Simulation summary

## Ge2Bi3SbTe8, sheet
GGA-PBE results
IP: 5.03 eV

## C [Cmcm]
PBE0 results
calculated minimum vertical band gap: 5.468 eV
experimental value: C (diamond, Fd-3m): smallest direct gap = 7.12 eV (single crystal, 133 K, reflectance)

## Sc2C [P-3m1]
GGA-PBE results
crystallographic density Dx: 3.132 g/cm³
average nearest-neighbor distance: 2.277 Å
a: 3.320 Å
length of lattice vector c: 5.661 Å
average distance from the Sc site to its 3 nearest neighbors: 2.277 Å

## MgSc2SiO6 [P-6m2]
GGA-PBE results
Debye temperature ΘD from the average sound velocity: 550.1 K

## stannite Cu2ZnGeS4 [I-42m]
GGA-PBEsol results
bulk modulus K: 86 GPa

## rhombohedral FeNiSi₄ [R-3m]
GGA-PBEsol results
atomic volume: 12.7 Å³ per atom

## Bi2RuFeO6 [C2/m], at 1.5 GPa
r²SCAN results
atomic volume: 12.6 Å³ per atom

## Li2TaNbO6 [R3], +2% biaxial strain in the (0001) plane
SevenNet-l3i5 (machine-learned potential) results
strain energy: 5.416 meV per atom
average in-plane stress (tensile positive): 3.806 GPa